First-principles data

Compound, Case, Theory, Remark, "log10 of the net rate per site in s⁻¹ at 150 °C, ignoring competing reactions", "log10 of the net rate per site in s⁻¹ at 250 °C, ignoring competing reactions", "log10 of the net rate per site in s⁻¹ at 350 °C, ignoring competing reactions", "log10 of the net rate per site in s⁻¹ at 450 °C, ignoring competing reactions"
"amorphous Si2N2O functionalized with NH2 at 1.7/nm², OH at 3.4/nm² and NH at 3.4/nm²", "reaction O-H* + Si2H6 → O-SiH2(SiH3)* + H2, at a gas pressure of 10 Pa, in a 1.18 nm² simulation cell", transition-state theory on HSE06-D3(BJ)//r2SCAN+rVV10, r2SCAN+rVV10 missed its lab check on sticking probabilities; its edge-sharing tetrahedra may be unusually reactive; one patch of a glass that a learned potential made; the slab has a lower form, -9.3, -7.4, -6.1, -5.2